Simulation summary

MnCa2Br6 (space group C2/m), isolated sheet, 1L by rVV10 => net magnetic moment μ 0.56 μB/atom
La2PTe (space group R3m), Te_{P} (q = 0) defect, 28-atom host supercell, chemical potentials taken from the elemental phases by DFT-PBEsol => E_f 0.24 eV
Mo3GeSi5 (space group Imm2), (010) surface plane, 19.3 Å thick film by MVS => average DOS within approximately ±0.2 eV of the Fermi level 0.302 states/eV per atom
Co3Ti2Sc (space group P4/mmm) by DFT-PBEsol => net magnetic moment μ 0.22 μB/atom
PdCs2I2Cl4 (space group I4/mmm), (100) surface plane, 4.0 Å thick film by DFT-HSE06 => computed bandgap energy 2.32 eV
VCsSSe2 (space group P-1), (100) surface plane, 10.9 Å thick film by HSE12 (remark: doubtful: this k-mesh is coarse for a metal) => valence band maximum below the vacuum level 4.43 eV
VScF6 (space group Fm-3m), Vac_{F} (q = 0) defect, periodic cell with 32 atoms by DFT-r2SCAN => cell spin magnetic moment 9 μ_B, highest spin moment of any atom 1.960 μ_B
Pd2PTe3 (space group P-3m1) by DFT-r2SCAN => average DOS within approximately ±0.4 eV of the Fermi level 0.416 states/eV per atom